Calculated properties

| crystal | symmetry | case | method | nearest-neighbour Cr–Se distance, charge state -1 [angstrom] | off-center displacement of Cr (charge state -1) [angstrom] |
|---|---|---|---|---|---|
| 2H-molybdenum diselenide | P6_3/mmc, #194 | Cr_Mo | r2SCAN+rVV10 | 2.45 | 0.02 |